Ti2Co2Pd (101) (space group P4/mbm, #127), 6.6 Å thick
functional: GGA-PBEsol
E_surf: 2.37 J/m2

ReO3-type scandium fluoride
functional: G0W0+BSE
E_b (lowest direct exciton): 2.434 eV
lowest optically allowed excitonic transition energy: 9.823 eV
n_BSE(589 nm): 1.415
observed: refractive index 1.401 (at 589 nm)

hexagonal perovskite barium nickelate, nickel-site chromium (Cr_{Ni}), 1 of 6 replaced
functional: PBEsol+U
total spin moment m_s of the cell: 2 Bohr magnetons
maximum local spin moment: 1.681 Bohr magnetons

NbVO5 (space group Pnma, #62), niobium-site zirconium (Zr_{Nb}), 1 of 4 replaced
functional: SCAN+rVV10
computed largest energy gap near the Fermi level: 2.075 eV
computed HOMO-LUMO energy gap ΔE_HL: 0.000 eV